Simulation summary

With GGA-PBE, we obtain for Zn2SeTe [R3m] (-2% biaxial strain in the (0001) plane) a strain normal to the (0001) plane of 1.216 %.
Calculations on ilmenite (FeO₃Ti) (-2.4% biaxial strain in the (0001) plane) with GGA-PBE yield a strain normal to the (0001) plane of 2.362 %.
Calculations on trigonal Hf₃Se₈Sn [#164] (-0.8% biaxial strain in the (0001) plane) with PBE+D3(BJ) yield a strain normal to the (0001) plane of 0.623 %.
Calculations on trigonal As₅In₆N [#157] (-2.4% biaxial strain in the (0001) plane) with r²SCAN yield a strain normal to the (0001) plane of 1.401 %.
With GGA-PBE, we obtain for hexagonal Co₉IrRh₂ [#189] (+0.75% biaxial strain in the (0001) plane) a strain normal to the (0001) plane of -0.449 %.
Calculations on β-tellurium trioxide (-4.5% biaxial strain in the (0001) plane) with GGA-PBEsol yield a strain normal to the (0001) plane of 2.963 %.
With GGA-PBEsol, we obtain for MoSnSi [P3212] (-3% biaxial strain in the (0001) plane) a strain normal to the (0001) plane of 2.034 %.
Calculations on trigonal Al₄GaInN₆ [#156] (+1.5% biaxial strain in the (0001) plane) with GGA-PBEsol yield a strain normal to the (0001) plane of -0.850 %.
With PBE+D3(BJ), we obtain for hexagonal NbS₄W [#187] (+1% biaxial strain in the (0001) plane) a strain normal to the (0001) plane of -0.206 %.
Calculations on alpha-gallium oxide (-1.2% biaxial strain in the (0001) plane) with r²SCAN yield a strain normal to the (0001) plane of 0.870 %.
With GGA-PBEsol, we obtain for hexagonal ordered W₀.₅Mo₀.₅Ru₃ [#187] (+2% biaxial strain in the (0001) plane) a strain normal to the (0001) plane of -1.289 %.
With r²SCAN, we obtain for rhombohedral ordered Ga₀.₆Al₀.₄N [#160] (-0.75% biaxial strain in the (0001) plane) a strain normal to the (0001) plane of 0.293 %.
Calculations on hexagonal boron nitride (BN) [#187] (+1.6% biaxial strain in the (0001) plane) with rev-vdW-DF2 yield a strain normal to the (0001) plane of 0.045 %.
With GGA-PBEsol, we obtain for hexagonal lanthanum oxide (+1.5% biaxial strain in the (0001) plane) a strain normal to the (0001) plane of -1.959 %.
With GGA-PBEsol, we obtain for trigonal CGeSi₂ [#156] (-0.5% biaxial strain in the (0001) plane) a strain normal to the (0001) plane of 0.295 %.
Calculations on trigonal Al₂O₆ScY [#164] (-3% biaxial strain in the (0001) plane) with GGA-PBE yield a strain normal to the (0001) plane of 3.052 %.